Ge2SSe, sheet | SevenNet-l3i5 (machine-learned potential) | lowest zone-center optical phonon frequency (negative if imaginary) 63.79 cm⁻¹
trigonal TiSiCSn [No. 156] | MS2 (remark: doubtful: it includes the strain energy of another functional's geometry) | E_form 0.61 eV/atom
Heusler TiCo2Mn [Fm-3m], +3.6% shear strain between [110] and [001] | GGA-PBE | electronic density of states near the Fermi level (within about 0.2 eV) 0.487 states/eV per atom | average Fermi velocity 2.946 10⁵ m/s | spin polarization ratio near the Fermi energy 60.05 % | largest atomic spin magnetic moment 3.115 Bohr magnetons | energy relative to the unstrained structure 5.272 meV atom⁻¹ | shear stress 3.729 GPa
cubic InCoMnNb [No. 216], in the NbMnCoAl lattice | r²SCAN | calculated energy band gap 0.00 eV
MnFe2Ni3 [C2/m], -1% biaxial strain in the (100) plane | GGA-PBEsol | distance from Fe to its farthest first-shell neighbor 2.533 Å | perpendicular strain ε_⊥ along the (100) normal 0.960 %
orthorhombic MoW₂Nb [No. 47], under biaxial strain of -0.5% in the (001) plane | GGA-PBE | distance from Nb to its farthest first-shell neighbor 2.787 Å | perpendicular strain ε_⊥ along the (001) normal 0.476 %
trigonal ZrSe₂ [No. 164], uniaxial [112̄0] strain of -3% | GFN1-xTB (tight binding) (remark: doubtful: it relaxed to a cell whose proportions differ from the given one's by over 8%) | energy relative to the unstrained structure 5.184 meV atom⁻¹ | applied uniaxial stress (σ > 0 for tension) -2.308 GPa
tetragonal CdSnS₂ [No. 123], uniaxial [100] strain of +2% | GGA-PBEsol | electronic density of states near the Fermi level (within about 0.2 eV) 0.187 states/eV per atom | average Fermi velocity 6.673 10⁵ m/s | energy relative to the unstrained structure 1.421 meV atom⁻¹ | applied uniaxial stress (σ > 0 for tension) 1.169 GPa
monoclinic ordered W₀.₂₅Mo₀.₇₅STe [No. 6], under biaxial strain of +3% in the (001) plane | rev-vdW-DF2 | harmonic mean of the directional hole effective masses 0.915 mₑ | energy relative to the unstrained structure 22.38 meV atom⁻¹ | mean in-plane normal stress in the tension-positive convention 5.342 GPa
orthorhombic ordered Si₀.₅Ge₀.₅ [No. 25], under biaxial strain of +2.4% in the (001) plane | Tersoff (force field) | lowest zone-center optical phonon frequency (negative if imaginary) 124.7 cm⁻¹
hexagonal PtWS₄ [No. 187] | PBE+D3(BJ) | mass per unit volume 7.756 g/cm^3 | mean distance to the closest neighbouring atom 2.424 Å | a-axis lattice constant 3.242 Å | length of lattice vector c 11.93 Å | mean distance between the platinum site and the 6 closest atoms 2.419 Å
trigonal Ni₅Fe [No. 164] | EAM (force field) | shear modulus (VRH average) 73.85 GPa | isotropic Young's modulus in the Voigt–Reuss–Hill (VRH) scheme 193.1 GPa | single-crystal elastic constant C11 300.9 GPa | single-crystal elastic constant C12 115.2 GPa | single-crystal elastic constant C13 86.21 GPa | single-crystal elastic constant C33 324.8 GPa
tetragonal ordered Zr₀.₅Hf₀.₅S₂ [No. 115] | revPBE | volume per atom 21.0 Å3/atom
pyrite-type CdSe₂, +2% (001) biaxial strain, out-of-plane dimension fixed | PET-OMat-S (machine-learned potential) | energy relative to the unstrained structure 5.925 meV atom⁻¹ | mean in-plane normal stress in the tension-positive convention 1.735 GPa
monoclinic Al₂Ga₃InP₆ [No. 6] | GFN1-xTB (tight binding) | shear modulus (VRH average) 36.02 GPa | isotropic Young's modulus in the Voigt–Reuss–Hill (VRH) scheme 92.49 GPa | Poisson's ratio (Hill) 0.284 | theoretical Vickers hardness (H_v, empirical model) 5.439 GPa | speed of sound (longitudinal, polycrystalline) 5.871 km/s | speed of sound (shear waves, polycrystal) 3.226 km/s
trigonal PbSiGe₂ [No. 156], under biaxial strain of +1.5% in the (0001) plane | LDA (remark: doubtful) | average Fermi velocity 3.550 10⁵ m/s